La3Y3Bi3Te2Se (Cm)
functional: rVV10
remark: doubtful: it includes the strain energy of another functional's geometry
excess enthalpy over a mechanical mixture of R3m LaYBiTe and R3m LaYBiSe: 6.526 meV per atom